the sublimation 1/2 Mg2(thd)2(dmamp)2(s) → MgC17H33NO3(g), molecular crystal, space group P-1, 1 formula unit per primitive cell / rev-vdW-DF2 (remark: this method missed its lab check on differences between like compounds) / change in zero-point energy on sublimation -4.1 kJ/mol
sublimation Ga2(NEt2)2(tBu)2Cl2(s) → Ga2(NEt2)2(tBu)2Cl2(g), molecular crystal, space group P-1, 1 formula unit per primitive cell / rev-vdW-DF2 (remark: this method missed its lab check on differences between like compounds) / change in zero-point energy on sublimation -1.5 kJ/mol
solid Mo(C9H14N2)(CO)5 (C9H14N2 has SMILES C=CCN1[C-]=[N+](CC=C)CC1), molecular crystal, space group P21/c, 4 formula units per primitive cell, hypothetical packing copied from the W analogue / rev-vdW-DF2 (remark: this method missed its lab check on differences between like compounds) / change in zero-point energy on sublimation -5.1 kJ/mol
solid Fe(C5H4F)2 (C5H4F has SMILES Fc1cc[cH-]c1), molecular crystal, space group P21/c, 4 formula units per primitive cell / rev-vdW-DF2 (remark: this method missed its lab check on differences between like compounds) / change in zero-point energy on sublimation -3.8 kJ/mol
sublimation Ho(O2CtBu)3(s) → Ho(O2CtBu)3(g), chain structure, space group P63/m, an ordered model of a disordered crystal / rev-vdW-DF2 (remark: this method missed its lab check on differences between like compounds; the volume may be wrong, to judge by measurements) / change in zero-point energy on sublimation -6.1 kJ/mol